DFT results

| Crystal | Symmetry | System | Method | Remark | Result |
|---|---|---|---|---|---|
| CaCoNiGe2 | I-4m2, No. 119 | (1 0 0) slab, film thickness 7.9 Å | r2SCAN meta-GGA | - | magnetic moment 0.2 μB per atom |
| MgVRu2 | P4/mmm, No. 123 | (1 1 0) slab, film thickness 8.4 Å | r2SCAN meta-GGA | - | density of states within about 0.2 eV of the Fermi level 0.760 states/eV per atom |
| Pt5Pd3 | R-3m, No. 166 | - | WC | - | density of states within about 0.4 eV of the Fermi level 1.612 states/eV per atom |
| AlGa3S4F4 | P3m1, No. 156 | - | r2SCAN+D3(BJ) | - | hole mass (harmonic mean over directions) 1.905 m_e; energy of mixing from GaSF and AlSF in the P3m1 structure 0.561 meV/atom |
| hexagonal YGaO3 | P63cm | P substituting for O (site 3 of 4), 1 in 18 | DFT (PBEsol) | - | substitution energy 7.2 eV |
| Ti5C4O | R-3m, No. 166 | P_C center (site 1 of 2), substitution level 1/16 | MACE-MPA-0 (machine-learned potential) | - | substitution energy 1.3 eV |
| HfZr3Se4Te4 | Cm, No. 8 | - | rVV10 | - | formation energy -1.1 eV per atom |
| Cs3H2F | I4/mmm, No. 139 | (1 0 0) slab, film thickness 10.8 Å | HSE06 hybrid DFT | - | ionization energy 3.4 eV |
| K2Po (dipotassium polonide) | Fm-3m, No. 225 | neutral V_K center, supercell of 24 atoms, under polonium-rich conditions | DFT (PBEsol) | - | formation energy 1.3 eV |
| K2TlSbCl6 | R3, No. 146 | neutral V_K center (site 1 of 2), 30-atom supercell, referenced to the pure elements | r2SCAN+D3(BJ) | - | formation energy 4.3 eV |
| ScIn2AlN4 | Amm2, No. 38 | - | HISS | - | computed widest gap near the Fermi level 3.014 eV; computed gap between filled and empty levels 3.014 eV |
| HfZr2Ru3 | P4/mmm, No. 123 | Y_Hf center, substitution level 1/4 | r2SCAN-L | doubtful: it includes the strain energy of another functional's geometry | substitution energy 0.9 eV |